Computed values

1. TiNiSi2 [Pmmm, no. 47], in the TiPtSi2 lattice: r2SCAN calculated band-gap energy 0.00 eV
2. Te2O2SeS [Pm, no. 6], +2% (001) biaxial strain, out-of-plane dimension fixed: LDA directionally averaged hole effective mass (harmonic mean) 0.894 m_e
3. ZrSeTe [P2_1/m, no. 11], under 8 GPa pressure: HSE06+D3(BJ) calculated band-gap energy 0.00 eV
4. Ti3Au2In [P4/mmm, no. 123], under 4 GPa pressure: HSE06 DOS within ~0.2 eV of EF 0.486 states/eV per atom, spin polarization near EF 8.88 %
5. Mo2WPt6Cu3 [Cmmm, no. 65], -1% biaxial strain parallel to (001): PET-OMat-S (machine-learned potential) strain energy 2.907 meV/atom, mean biaxial stress (tension positive) -3.309 GPa
6. Ba2CdIn7 [P-4m2, no. 115]: PBEsol ΔHf -0.41 eV per atom
7. La2Pt2SiGe3 [Amm2, no. 38]: OFR2 DOS within ~0.2 eV of EF 0.358 states/eV per atom
8. C3H7PO2 [P-1, no. 2]: HSE06+D3 calculated smallest valence-to-conduction band gap at the same k-point 5.731 eV
9. Ir3Sn4 [C2/m], -1.2% uniaxial strain along [100]: PBEsol a 12.32 Å, unit cell dimension b 4.198 Å, length of lattice vector c 5.546 Å, ρ_calc 12.64 g/cm^3, average nearest-neighbor distance 2.660 Å, shortest Sn nearest-neighbour distance 2.618 Å
10. Mn2Co3Pt4Ni3 [P2/m, no. 10], +4.5% biaxial strain parallel to (001): PBEsol net spin moment 1.32 μB per atom
11. Ca2BiPO6 [Cmc2_1, no. 36]: HSE06 calculated band-gap energy 4.75 eV
12. HfNbTaTiC4 [P-1], -2.4% biaxial strain in the (100) plane: PBEsol calculated band-gap energy 0.00 eV